Simulation summary

| crystal | symmetry | case | theory | remark | result | measured |
|---|---|---|---|---|---|---|
| WZrAs2O2 | Cm | on the lattice of ZrWP2O2 | GGA-PBE | - | mean nearest-neighbour distance 2.117 angstrom; mean radius of the first coordination shell around the arsenic site 2.490 angstrom | - |
| MoGeSi | I4mm | -2% biaxial strain in the (001) plane | GGA-PBEsol | - | lattice constant a 3.181 angstrom; unit cell dimension c 8.090 angstrom; calculated density 7.979 g/cm3; mean nearest-neighbour distance 2.601 angstrom; shortest Si–neighbor distance in the first coordination shell 2.585 angstrom; maximum first-shell Si–neighbour separation r_max 2.770 angstrom | - |
| AgIn2 intermetallic | I4/mmm | started as I4/mmm | WC | - | average DOS within approximately ±0.2 eV of the Fermi level 0.435 states/eV per atom; mean Fermi velocity ⟨vF⟩ 11.47 10⁵ m/s | - |
| TiSTe | - | sheet, +1% uniaxial strain along a shortest lattice vector | BLYP | - | E_strain 0.705 meV per atom; uniaxial membrane stress (negative in compression) 0.576 N/m | - |
| ordered Ba0.5Ca0.5TiO3 | P4/mmm | at 8 GPa | GGA-PBE | - | theoretical E_gap 1.88 eV | - |
| ordered GeS0.25Se0.75 | P4/mmm | - | GGA-PBEsol | - | average volume per atom 20.9 Å³ per atom | - |
| YSi2TaO8 | I-4m2 | +1% uniaxial strain along [100] | r²SCAN | - | theoretical direct gap Eg,dir 3.866 eV | - |
| barium gallium tantalum oxide Ba4GaTaO8 | C2/m | +2.4% uniaxial strain along [100] | MACE-MPA-0 (machine-learned potential) | - | E_strain 3.427 meV per atom; uniaxial stress (+ tensile, − compressive) 2.716 GPa | - |
| ZrHfPbBaO6 | Pmmm | - | GGA-PBEsol | doubtful | electron band mass 0.63 m0 | - |
| PbGeSi4N8 | Pm | - | r²SCAN | - | heat of formation -0.59 eV/atom | - |
| LuCoGa5 intermetallic | P4/mmm | -1% uniaxial strain along [001] | GGA-PBE | - | lattice constant a 4.208 angstrom; unit cell dimension c 6.684 angstrom; calculated density 8.171 g/cm3; mean nearest-neighbour distance 2.602 angstrom; shortest Co–neighbor distance in the first coordination shell 2.466 angstrom; maximum first-shell Co–neighbour separation r_max 2.466 angstrom | unstrained LuCoGa5 (HoCoGa5 type, P4/mmm): a = 4.146, c = 6.708 Å |
| strontium aluminum hafnium oxide SrAl2HfO6 | P4/mmm | - | LDA (VWN) | - | theoretical direct gap Eg,dir 2.712 eV | - |
| ordered Hf0.5Ti0.5C | Pmmn | +2.25% biaxial strain in the (010) plane | SevenNet-l3i5 (machine-learned potential) | - | E_strain 19.52 meV per atom; direction-averaged in-plane stress σip (positive for tension) 11.57 GPa | - |
| ordered Mg0.5Zn0.5O | P3m1 | - | GGA-PBEsol | - | relative energy vs. P-3m1 ordering -1.681 meV per atom | - |
| CaF2-type CoSi2 | - | +3% uniaxial strain along [111] | GGA-PBE | - | lowest zone-center optical phonon frequency (negative if imaginary) 302.7 cm-1 | - |
| Ga4Sb3As | P3m1 | - | SCAN | doubtful: it includes the strain energy of another functional's geometry | heat of formation -0.17 eV/atom | - |
| europium nickel germanide EuNi2Ge3 | I4/mmm | - | PBE+U | - | largest atomic spin magnetic moment 6.690 μB | - |
| ordered Ge0.625Si0.375 | Cm | -2% uniaxial strain along [010] | GGA-PBE | - | lattice constant a 14.87 angstrom; lattice parameter b 3.898 angstrom; unit cell dimension c 6.922 angstrom; calculated density 4.184 g/cm3; mean nearest-neighbour distance 2.410 angstrom; shortest Si–neighbor distance in the first coordination shell 2.377 angstrom | - |
| tungsten nitride W4N3 | I4/mmm | - | WC | - | average DOS within approximately ±0.2 eV of the Fermi level 0.671 states/eV per atom | - |
| cadmium selenide CdSe | P6_3/mmc | - | PET-OMat-S (machine-learned potential) | - | VRH shear modulus G 8.68 GPa; isotropic Young's modulus in the Voigt–Reuss–Hill (VRH) scheme 24.86 GPa; E − EZB 178.2 meV per atom | CdSe (P63mc): shear modulus = 15.3 GPa, Young's modulus = 41 GPa (polycrystal, 298 K) |
| Hf2Ge2PI | P4mm | - | GGA-PBE | doubtful | average DOS within approximately ±0.2 eV of the Fermi level 0.157 states/eV per atom | - |
| ZrHf2GeO8 | C222 | - | PBE0 | - | theoretical E_gap 6.24 eV | - |
| SmNiGa intermetallic | Pnma | - | GGA-PBE | - | average volume per atom 18.8 Å³ per atom | - |
| Ca2ZrSnO6 | P4/mmm | - | GGA-PBEsol | - | theoretical E_gap 3.68 eV | - |
| ordered Na0.5Li0.5CuSe | P4mm | +1.5% uniaxial strain along [001] | GGA-PBEsol | - | theoretical E_gap 0.29 eV | - |
| ordered InGa0.5Al0.5O3 | P-6m2 | -1.5% biaxial strain in the (0001) plane | GGA-PBE | - | lattice constant a 3.279 angstrom; unit cell dimension c 12.28 angstrom; calculated density 6.132 g/cm3; mean nearest-neighbour distance 1.980 angstrom; shortest O–neighbor distance in the first coordination shell 1.893 angstrom; maximum first-shell O–neighbour separation r_max 2.195 angstrom | - |
| GaAl3Sb4 | P-4m2 | - | MACE-MPA-0 (machine-learned potential) | - | average volume per atom 29.9 Å³ per atom | - |
| lanthanum zinc tin carbide La6ZnSnC2 | P4/mmm | - | GGA-PBEsol | - | calculated density 6.413 g/cm3; mean nearest-neighbour distance 2.771 angstrom; lattice constant a 5.129 angstrom; unit cell dimension c 10.25 angstrom; mean Sn-site bond distance (CN = 12) 3.646 angstrom | - |
| palladium nickel germanide PdNiGe2 | P2_1/m | - | PET-OMat-S (machine-learned potential) | - | average volume per atom 15.2 Å³ per atom | - |
| zinc tin oxide ZnSnO3 | R32 | started as R3 | GGA-PBEsol | - | average volume per atom 11.4 Å³ per atom | - |
| barium mercury iron sulfide Ba2HgFeS4 | P4/mmm | - | SevenNet-l3i5 (machine-learned potential) | without LO-TO splitting | maximum zone-center phonon frequency (no LO-TO splitting) 359 cm-1 | - |
| lead chloride PbCl2 | - | nanosheet, +1.5% biaxial strain in its plane | HSE06 | - | theoretical E_gap 3.98 eV | - |